Calculated properties

clean Pd(111) surface, surface Pd atom (bonded to 9 Pd, and to C of the adsorbate; 0.1 Å above the adsorbate-free surface's top heavy atom; one of 2 alike) beside intact adsorbed aniline, adsorbed at an areal density of 0.95/nm² / r2SCAN+rVV10 / shortest Pd-Pd bond distance: 2.75 Å / maximum bond distance r_max(Pd–Pd): 2.85 Å / r(Pd_surf–C_ads): 2.17 Å